Calculated properties

Compound	Space group	System	Method	Result
rhombohedral Mg5Y	R32, rhombohedral	-	DFT-PBEsol	volume 24.5 Å³ per atom
tetragonal CaGa3Al	I4mm, tetragonal	(100) facet, 10.8 Å film	DFT-r2SCAN	work function 3.92 eV